Calculated properties

* Sr2CuP2O8 (space group C2/m), (001) surface, 12.6 Å film: PBEsol+DMFT (remark: not the ground state) theoretical band gap 3.89 eV
* Ba2SeTe(100) surface (space group Pmmn), 11.9 Å slab: HSEsol electron affinity 2.26 eV
* Cs2MoOBr5(100) surface (space group I4mm), 15.0 Å slab: HISS net magnetic moment 0.11 μB/atom
* Mg2La8In(001) surface (space group C2/m), 7.6 Å slab: HSE (remark: doubtful: it includes the strain energy of another functional's geometry) surface energy 0.92 J/m2
* ZrTiMoIr (space group F-43m), Mn incorporated on the Ti sublattice, sublattice concentration 1/8: GGA-PBEsol density of states within about 0.4 eV of the Fermi level 0.690 states/eV per atom, spin polarisation near the Fermi level 6.91 %, net spin moment of the cell 0.573 μB, largest spin moment on one atom 2.029 μB
* La6ZrO12 (space group R-3): r²SCAN lattice constant a 10.43 Å, lattice constant c 9.905 Å
* Y8Sb3PTe4 (space group R-3m), neutral Te-site vacancy (site 1 of 2), calculated in a cell of 32 atoms: GGA-PBEsol density of states within about 0.4 eV of the Fermi level 0.469 states/eV per atom
* Fr2KCdF6 (space group I4/m), O substituting for F (site 1 of 2), 1 in 18: r²SCAN (remark: doubtful: the average over energy may be far from the value at the Fermi level itself, and can even change the other way) density of states within about 0.4 eV of the Fermi level 0.611 states/eV per atom
* orthorhombic molybdenum hemicarbide, B incorporated on the C sublattice, sublattice concentration 1/8: optPBE-vdW density of states within about 0.4 eV of the Fermi level 0.587 states/eV per atom
* Ba2NiGe (space group R3m), neutral Ni-site vacancy, 28-atom cell, μ_i = μ_i(pure element): HSE (remark: doubtful: it includes the strain energy of another functional's geometry) formation energy 0.60 eV
* MgZn4O5 (space group Immm), Cd incorporated on the Zn sublattice (site 1 of 2), sublattice concentration 1/20: HSE (remark: doubtful: it includes the strain energy of another functional's geometry) substitution energy 1.38 eV
* V2Ir3Zn (space group P4/mmm), Au incorporated on the Zn sublattice, sublattice concentration 1/4: GGA-PBEsol density of states within about 0.4 eV of the Fermi level 0.891 states/eV per atom
* Ta5Mo2 (space group C2/m): r²SCAN shortest distance between two atoms 2.721 Å
* Sc2Nb2Fe2Si3Ge (space group Cm): GGA-PBEsol formation energy -0.67 eV/atom
* Y4Al4O11 (space group Pm), neutral Al-site vacancy (5-fold site), 38-atom cell, μ_i = μ_i(pure element): GGA-PBEsol formation energy 2.71 eV
* SrPd2Ga5 (space group Immm), Na incorporated on the Sr sublattice, sublattice concentration 1/4: r²SCAN+SOC (remark: doubtful: it includes the strain energy of another functional's geometry) substitution energy 1.81 eV